Calculated properties

DD-PBE0 on HSE06 geometries gives Pt_{Al} in wurtzite AlN (space group P6₃mc) (charge -2, spin 1/2, about C1 symmetry, nucleus: N with 3 Al at 1.81 to 1.85 Å and 1 Pt at 2.17 Å, 2.17 Å from the atom with the most spin) a ¹⁴N Fermi contact hyperfine constant of 12.6 MHz, a dipolar hyperfine coupling T of ¹⁴N (A∥ = A_iso + 2T) of 5.11 MHz, a quadrupolar coupling constant C_Q for nitrogen-14 of 2.00 MHz and a Voronoi spin population of the atom of 0.098 electrons.